Calculated properties

rev-vdW-DF2 gives CH3NHC adsorbed on Cu(111) a q_ads (Bader) of -0.23 e, a work function change upon adsorption at one adsorbate per 0.9 nm² of -1.15 eV and a maximum harmonic vibrational wavenumber of the adsorbate of 3382 cm-1.
rev-vdW-DF2 predicts that Sc(acac) adsorbed on Al/Sc-terminated Al3Sc(111) (acac: acetylacetonate) has a q_ads (Bader) of 0.56 e, a work function change upon adsorption at one adsorbate per 1.16 nm² of -1.08 eV and a maximum harmonic vibrational wavenumber of the adsorbate of 3108 cm-1.
rev-vdW-DF2 predicts that H2 on O/Ru(0001) at an O precoverage of 7.9 atoms/nm² (cell cross-section 1.02 nm^2) has a q_ads (Bader) of 0.03 e, a change in surface work function after adsorption of -0.10 eV and a maximum harmonic vibrational wavenumber of the adsorbate of 2969 cm-1.
r²SCAN+rVV10 gives atomic Br adsorbed on hydroxylated monoclinic HfO2(-111), with 2.3 terminal OH and 2.3 bridging OH per nm² (0.76 adsorbates per nm²) an adsorbate net charge from Bader analysis of -0.28 e, a VL shift upon adsorption of 0.19 eV and an absolute value of the Hirshfeld magnetic moment on the adsorbate of 0.55 μ_B.
r²SCAN+rVV10 gives HNMe2 adsorbed on bare rutile SnO2(110) (molecularly adsorbed at 0.78 per nm²) an adsorbate net charge from Bader analysis of 0.19 e and a VL shift upon adsorption of -0.91 eV.
r²SCAN+rVV10 gives NH3(ads) on freestanding ML-WS2 (molecularly adsorbed at 0.72 per nm²) an adsorbate net charge from Bader analysis of 0.03 e and a VL shift upon adsorption of -0.44 eV.
rev-vdW-DF2 gives SiH2Cl adsorbed on Ni/Si-terminated NiSi(111) precovered with 1.7 CH2CHCH2 per nm² (1.16 nm² cell) a q_ads (Bader) of -0.15 e, a change in surface work function after adsorption of 0.29 eV and a maximum harmonic vibrational wavenumber of the adsorbate of 2138 cm-1.
r²SCAN+rVV10 predicts that SiMe3(NMe2) adsorbed on α-quartz SiO2(0001) with 9.7 geminal silanols per nm² (coverage 0.70 per nm², intact) has an adsorbate net charge from Bader analysis of 0.14 e and a VL shift upon adsorption of -0.81 eV.
rev-vdW-DF2 gives the SiH–TiSi2(131) adsorption system (Strukturbericht C54 substrate, Si/Ti termination, Miller indices in the a < b < c setting) a q_ads (Bader) of -0.31 e, a work function change upon adsorption at one adsorbate per 1.11 nm² of 0.24 eV and a maximum harmonic vibrational wavenumber of the adsorbate of 1429 cm-1.
rev-vdW-DF2 predicts that atomic Rh adsorbed on Rh(211) precovered with 23.4 Si per nm² (1.07 nm² cell) (remark: the surface itself rearranges; the layer rearranges into a lower form than its reference; an adsorbed state may be short-lived; the layer has a lower arrangement that the search missed) has a q_ads (Bader) of -0.95 e, a change in surface work function after adsorption of -0.05 eV and a maximum harmonic vibrational wavenumber of the adsorbate of 183 cm-1.
r²SCAN+rVV10 predicts that (3-aminopropyl)triethoxysilane adsorbed on bare TiN(100) (molecularly adsorbed at 0.56 per nm²) has an adsorbate net charge from Bader analysis of -0.09 e and a Φ(with adsorbate) − Φ(without adsorbate) of -0.92 eV.
rev-vdW-DF2 gives CH2NCH2 adsorbed on the Al/Co-terminated CoAl(110) surface a q_ads (Bader) of -0.84 e, a work function change upon adsorption at one adsorbate per 0.91 nm² of -0.52 eV and a maximum harmonic vibrational wavenumber of the adsorbate of 3049 cm-1.
rev-vdW-DF2 predicts that SiHCl2 adsorbed on Si-terminated NiSi2(111) has a q_ads (Bader) of -0.14 e, a work function change upon adsorption at one adsorbate per 1.15 nm² of 0.23 eV and a maximum harmonic vibrational wavenumber of the adsorbate of 2144 cm-1.
r²SCAN+rVV10 predicts that HNEt2 adsorbed on bare Si(100), with buckled dimers (p(2×2)) (molecularly adsorbed at 0.85 per nm²) has an adsorbate net charge from Bader analysis of -0.03 e and a VL shift upon adsorption of -1.20 eV.
rev-vdW-DF2 predicts that AlH(acac) adsorbed on Mo(110) (acac: acetylacetonate) (remark: some starts fell apart, so it may be short-lived) has a q_ads (Bader) of -0.89 e, a work function change upon adsorption at one adsorbate per 1.12 nm² of -0.68 eV and a maximum harmonic vibrational wavenumber of the adsorbate of 3075 cm-1.
r²SCAN+rVV10 predicts that TiCl4 adsorbed on GaAs(100)-(2×2), ending in As dimers with one H each (coverage 0.78 per nm², intact) has an adsorbate net charge from Bader analysis of -0.33 e and a VL shift upon adsorption of 0.72 eV.